Formula; System; Theory; Remark; Initial-state O 1s binding energy relative to the average for oxygen in the defect-free film [eV]; Initial-state oxygen 1s core-electron binding energy minus that of the same atom without the defect [eV]
amorphous InGaZnO4; "O atom (bonded to 1 In, 1 Ga and 1 Zn; 2.72 Å from the defect) at an O vacancy (charge +2; the missing O was bonded to 2 In, 1 Ga and 1 Zn; nearest metals Zn at 2.5 Å, In at 2.5 Å, Ga at 2.7 Å, In at 2.8 Å and Zn at 3.1 Å)"; r²SCAN; "not checked against measurements; a learned potential made the glass; without the cell's charged background, about 0.2 eV higher per unit of positive charge; with the core hole its sign may differ"; 0.12; 0.06